Simulation summary

Si3Ge in the P-4m2 structure with 4.17% C occupancy of the Si sublattice (1.5×10²¹ cm⁻³), ordered alloy, periodic array of neutral dopants, site beside 4 Si, at the undoped r2SCAN lattice, site symmetry -42m, no spin-orbit coupling by LAK on r2SCAN geometries (remark: not checked against measurements; another form is close in energy, and other methods may prefer it) → doped-to-undoped conduction band velocity ratio at the filling level for one electron per dopant, corrected for supercell band folding 0.94, retained spectral weight (unfolded conduction band, at the level for 1 electron/dopant) 89 %, C character of the conduction band at the Fermi level corresponding to one electron per dopant 2.3 %, pre-doping CB weight on the replaced atom at E_F for 1 e⁻ per dopant 2.1 %
free pair of neutral iodine and osmium atoms, CM-frame energies, classical scattering off the repulsive wall of the lowest electronic state found by scalar-relativistic CCSD(T) (remark: not checked against measurements) → transport cross-section σ_tr at E = 100 eV 5.82 Å², transport cross-section σ_tr at E = 300 eV 3.83 Å², transport cross-section σ_tr at E = 1000 eV 2.20 Å², transport cross-section σ_tr at E = 3000 eV 1.23 Å²
diamond cubic Si (Fd-3m), Au on Si's site next to B on Si's site, charge +1, spin 1/2, about C3v symmetry, nucleus: Si with 4 Si at 2.35 to 2.39 Å, 3.61 Å from the atom with the most spin, mean of 3 alike by DD-PBE0 on HSE06 geometries (remark: sensitive to the k-mesh) → Voronoi atomic spin population ρ 0.043 electrons
intermediate in the mechanism of Rh(SiCl3)(CO)2 + HCl formation from RhCl(CO)2 + SiHCl3 by vapor-phase silylation, singlet, whose only reacting bonds are the old Rh-Cl and the new Rh-Si, off the path by PW6B95-D3(BJ)//ωB97X-D3(BJ) (remark: not checked against measurements) → H(298 K) − ΣH(free reactants, 298 K) -69.4 kJ mol⁻¹
vacant O site near the boundary between non-crystalline HfO2 and non-crystalline InGa3Zn2O8, 2.0 Å into the amorphous HfO2 from interface 2, total charge +2, reaction: H in the O vacancy + H on a nearby anion → the vacancy + H2 by DFT-r2SCAN (remark: one path at one site in one model; the reactants have a lower arrangement; not checked against measurements) → forward activation energy 0.88 eV, reaction energy, ΔE 0.78 eV
amorphous In-Ga-Zn oxide (In:Ga:Zn = 4:2:3), Zn atom (bonded to 4 O at 1.93 to 2.00 Å), defect-free, quenched sample 6 by r2SCAN with semicore states (remark: such values missed their lab check; a learned potential made the glass) → C_Q (e²qQ/h) of ⁶⁷Zn 14.2 MHz
the reaction Si(CH3)2(N(C(CH3)(NCH3))(CH3))* → Si(CH3)(N(C(CH3)(NCH3))(CH3))* + CH3* on Ru(0001) by RPBE//rev-vdW-DF2 (remark: not checked against measurements) → reaction energy E_rxn, non-interacting separate adsorbates -0.42 eV
amorphous InGaZnO_x (In/Ga/Zn molar ratio 2/1/2), O atom (bonded to 3 In and 1 Zn; to 2 In and 1 Zn without the defect; 3.90 Å from the defect) at an O vacancy holding two H (charge +2; as one H on metal and a hydroxyl; the missing O was bonded to 2 In and 2 Zn; nearest metals In at 2.2 Å, In at 2.6 Å, Zn at 2.7 Å, Zn at 3.0 Å and In at 3.8 Å) by DFT-r2SCAN (remark: not checked against measurements; a learned potential made the glass; the structure isn't a minimum in HSE06; without the cell's charged background, about 0.2 eV higher per unit of positive charge; with the core hole its sign may differ) → O 1s binding energy shift in the initial-state approximation, relative to the O mean in the pristine film -0.06 eV, initial-state ΔBE(O 1s) vs. the same atom without the defect 0.32 eV
HfO2/SiO2 on Si(001) (model 2), model's 2 Si atoms bonded to two Si, one H and one O in the Si in a stack by PBEsol on HSE06 geometries (remark: atoms' shifts narrowly missed their lab check; one small model of the interface; the frozen core made Si's shifts 12% too large in test molecules) → mean initial-state Si 2p BE shift vs. the mean line inside the Si 0.34 eV, minimum initial-state ΔBE(Si 2p) vs. mean line in the Si interior 0.25 eV, max. initial-state Si 2p BE shift (vs. mean BE in the Si interior) 0.43 eV
titanium nitride TiN (Fm-3m), (110)[1-10] shear at a constant hydrostatic pressure of 8 GPa, other stress components relaxed, stress and strain relative to the hydrostatic state by DFT-PBEsol (remark: not checked against measurements; in r2SCAN an instability sets in before the peak) → ideal shear strength (first maximum of the true stress) 37.7 GPa, critical engineering shear strain at the stress peak 21 %
hexagonal wurtzite AlN with a cation-site Hf fraction of 8.33% and an anion-site C fraction of 8.33%, cell and ions relaxed to zero stress, single Al44Hf4C4N44 SQS cell by HSE06 on r2SCAN+rVV10 geometries (remark: this method missed its lab check) → calculated electronic band gap (counting any defect levels) 4.0 eV
alpha-quartz SiO2 (P3_221), point defect Bi_Si, total magnetic moment 1 μB for q = 0 and 0 μB for q = -1 by DFT-r2SCAN (remark: such values missed their lab check) → E_rel (q = 0, from the q = -1 geometry) 1.27 eV, E_rel (q = -1, from the q = 0 geometry) 1.19 eV
alpha-Al2O3 (R-3c), Gd on Al's site by DD-RSH-CAM → minimum Gd–O interatomic distance in charge state +2 2.10 Å, gadolinium displacement from the lattice site in the +2 charge state 0.45 Å, minimum Gd–O interatomic distance in charge state +1 2.09 Å, gadolinium displacement from the lattice site in the +1 charge state 0.44 Å, minimum Gd–O interatomic distance in charge state 0 2.07 Å, gadolinium displacement from the lattice site in the 0 charge state 0.41 Å
the gas-phase dissociation Fe(CO)2(NO)2⁺ → Fe(CO)(NO)2 + CO⁺ by ωB97M-V//ωB97X-D3(BJ) (remark: not checked against measurements; spin-contaminated) → 0 K dissociation energy 7.47 eV
Si(001)-(2×1):H, reaction H* + H* → H2(g) (recombinative desorption) at the two atoms of one dimer (Si-H and Sn-H), 2.36 nm² simulation cell by transition-state theory on HSE06-D3(BJ)//r2SCAN+rVV10 with a CCSD(T) cluster correction (remark: r2SCAN+rVV10 missed its lab check on barriers; a higher saddle may lie on the way; the surface rearranged as it relaxed) → log10 of the rate coefficient for crossing the barrier, in s⁻¹, at 400 °C -1.6, log10 of the rate coefficient for crossing the barrier, in s⁻¹, at 600 °C 1.9, log10 of the rate coefficient for crossing the barrier, in s⁻¹, at 800 °C 4.0, log10 of the rate coefficient for crossing the barrier, in s⁻¹, at 1000 °C 5.5
free pair of neutral boron and xenon atoms, spin treatment: unrestricted, state: lowest found by scalar-relativistic r2SCAN → excess of α over β electrons at an interatomic distance of 1 Å 3, excess of α over β electrons at an interatomic distance of 1.1 Å 3, excess of α over β electrons at an interatomic distance of 1.2 Å 3, excess of α over β electrons at an interatomic distance of 1.3 Å 3, excess of α over β electrons at an interatomic distance of 1.4 Å 3, excess of α over β electrons at an interatomic distance of 1.5 Å 3
amorphous In-Ga-Zn oxide (In:Ga:Zn = 1:2:1), O atom (bonded to 3 Ga at 1.82 to 2.09 Å), defect-free, quenched sample 4 by LAK on r2SCAN geometries (remark: such values missed their lab check; a learned potential made the glass) → ¹⁷O quadrupole coupling constant (C_Q) 5.37 MHz
the gas-phase dissociative electron attachment e⁻ + GeH3Ph → GeH3⁻ + Ph by PBE0-D3(BJ)//ωB97X-D3(BJ) (remark: not checked against measurements) → thermodynamic threshold (T = 0 K) 2.04 eV
the gas-phase dissociative electron attachment e⁻ + ZnF(acac) → ZnF + acac⁻, acac: acetylacetonato by r2SCAN-D4//ωB97X-D3(BJ) (remark: not checked against measurements) → thermodynamic threshold (T = 0 K) 1.29 eV
Sc-doped rutile TiO2 with 2 Sc replacing Ti and 1 O vacancy per 8 formula units, Imm2 configuration, lowest in energy of those found, (001) film with biaxial strain η = 0%, axes in the ideal rutile setting, b ≥ a, single domain at T = 0 K and constant strain by r2SCAN+rVV10 with PBEsol's Born charges and ε∞ (remark: this method missed its lab check; undoped rutile TiO2 comes out much too soft) → average static dielectric constant 38.0, total (electronic + ionic) out-of-plane dielectric constant 39.3, static dielectric tensor component ε_aa 37.4, b-axis static dielectric constant 37.4, c-axis static dielectric constant 39.3
e + COBr → O + CBr+ + 2e (dissociative ionization, gas phase) by ωB97M-V//ωB97X-D3(BJ) (remark: not checked against measurements) → thermodynamic threshold (T = 0 K) 16.34 eV
an isolated pair of neutral H and Si atoms, lowest electronic state found, classical scattering by the repulsive part of the potential, by centre-of-mass energy by scalar-relativistic Hartree-Fock (remark: not checked against measurements) → transport cross-section σ_tr at E = 100 eV 0.706 Å², transport cross-section σ_tr at E = 300 eV 0.248 Å², transport cross-section σ_tr at E = 1000 eV 0.0684 Å²
beta-Si3N4, point defect Ga_Si, 1E20 defects/cc, defect charge -1, free-carrier scattering off by PBEsol (partly with r2SCAN force constants) + T-matrix and Boltzmann transport (remark: the same calculation in r2SCAN missed its lab check on dopants that give free carriers; the defect's scattering is probably a little low; this method makes the pure crystal's conductivity far too high) → lattice thermal conductivity perpendicular to the c axis at room temperature 61.4 W/mK, κ_ph(300 K) along c 112 W/mK
atomic Br adsorbed on Mo/Si-terminated tetragonal MoSi2(110) by r2SCAN+rVV10//rev-vdW-DF2 (remark: the same calculation in rev-vdW-DF2 missed its lab check) → ΔE_ads (negative for stable adsorption) -3.35 eV, ΔE_form (ref. HBr(g) and H2(g)) -1.66 eV
C (Fd-3m), point defect Cl_C, q = -2, S = 1/2, approximate Cs symmetry by PBEsol on HSE06 geometries → net spin magnetization summed over all C sites 0.81 electrons, net spin magnetization summed over all Cl sites 0.18 electrons
pre-reaction complex of the gas-phase reaction MoCl5 + Si(OCH3)(OSiH3)3 → Mo(CH3O)Cl4 + SiCl(OSiH3)3, doublet; second reactant: a molecular model of a methoxy group; surface modeled: silica by ωB97X-D3(BJ) → Mo-Cl bond length (bond that breaks during the reaction) 2.32 Å, Mayer bond order for the molybdenum–chlorine bond that undergoes cleavage in the reaction 0.99, Si-O bond length (bond that breaks during the reaction) 1.69 Å, Mayer bond order for the silicon–oxygen bond that undergoes cleavage in the reaction 0.92, Mo–O distance (bond formed in the reaction) 2.27 Å, Mayer bond order of the new Mo–O bond made by the reaction 0.23
bare (111)-oriented iridium surface, C atom (bonded to H, 2 C and Co; one of 5 alike) of intact adsorbed CoCp(CO)2, surface coverage 0.98 nm⁻² by RPBE ΔSCF on r2SCAN+rVV10 geometries (remark: not checked against measurements; partly dissociated, with a bond stretched by over 18%; at best metastable, as a reacted form is lower) → core-level C 1s binding-energy shift (relative to C bonded to H, 2 C and Co in gaseous CoCp(CO)2, after adding the adsorbate-free surface's work function) -1.18 eV
(11-20)-cut slab of B4 (wurtzite, P63mc) ZnO with 5 cationic layers and vacuum on both sides, pristine surface by r2SCAN+rVV10 (remark: the same calculation in HSE06 missed its lab check; the k-mesh can miss a band edge) → depth of the bulk valence band maximum below the average of the two surface vacuum levels 6.31 eV
Mo(110) with an adatom, reaction Mo(hfac)* + Hhfac(g) → Mo(hfac)2* + 0.5 H2(g) at the added Mo atom (originally bonded to 4 Mo), 1.75 nm² cell by RPBE//r2SCAN+rVV10 (remark: not checked against measurements; a state may be metastable) → reaction energy of ligand uptake -1.78 eV
the gas-phase dissociative ionization e⁻ + SiMe3(OAc) → SiMe2(OAc)⁺ + CH3 + 2 e⁻ by r2SCAN-D4//ωB97X-D3(BJ) (remark: not checked against measurements) → thermodynamic threshold (T = 0 K) 8.96 eV
gaseous YCl3(OMe2)⁻, doublet, anion of: trichloro(dimethyl ether)yttrium by ωB97X-D3(BJ) → shortest center-to-ligand Y-Cl distance 2.516 Å, longest center-to-ligand Y–Cl distance 2.554 Å, d(Y–O) 2.502 Å, minimum Cl-Y-Cl angle 103 degrees, largest Cl–Y–Cl bond angle 121 degrees, smallest angle subtended at yttrium by its chlorine and oxygen neighbours 78 degrees
zinc-blende InP (F-43m), Ni on In's site by r2SCAN+rVV10 with HSE06 band edges (remark: this method missed its lab check on levels) → 0–0 transition energy for electron capture starting from charge state 0 0.81 eV, Franck–Condon relaxation energy on electron trapping by the 0 charge state 0.20 eV, avg. phonon energy (e⁻ capture at q = 0) 26 meV, lower limit of the Huang-Rhys parameter for electron capture at q = 0 7.7, classical electron capture barrier for charge state 0 0.45 eV, FWHM at room temperature of the luminescence from electron capture by a centre of charge 0 0.25 eV